Crystal; Symmetry; Case; Method; Remark; Result
(001)-oriented monoclinic GeAsP surface; #4; As-terminated, with P beneath; r²SCAN+rVV10; -; outward relaxation of surface As atoms relative to the slab center 0.03 Å
(20-1)-oriented monoclinic La2CrO6 surface; #15; terminated by 2 O, with O beneath, from the bulk band edges; DFT-r2SCAN; -; E_vac − E_CBM 4.39 eV
Na2Hf(OH)6; R-3; (10-14) surface, ending in H over OH, NaOH and O, from the bulk band edges; DFT-HSE06; -; ionization energy 6.42 eV
orthorhombic CaAl4S7; #31; self-trapped electron polaron; DFT-r2SCAN; -; "self-trapping energy E_ST 0.13 eV; energy level below the conduction band minimum 1.87 eV; lattice deformation energy 1.74 eV"
baddeleyite-type HfO2; -; S dopant on an O site next to a La dopant on a Hf site (SO–LaHf); DFT-HSE06; a level of La_Hf–S_O may be missing; "μ_spin(q = +1) 0 μB; μ_spin(q = -1) 0 μB"
berthierite (FeSb2S4); -; (102) surface plane, Sb-terminated, with S beneath; DFT-r2SCAN; -; atom-projected moment m of the Fe atoms closest to the surface 3.32 μB
Ca1.5Y0.5Ru2O7; #227; random solid solution; DFT-r2SCAN; -; "⟨d_NN(Y–O)⟩ 2.16 Å; ⟨d_NN(Ca–O)⟩ 2.22 Å"
(110)-oriented L10 TiGa surface; -; TiGa-terminated, with TiGa beneath; DFT-r2SCAN; -; vacuum work function 4.09 eV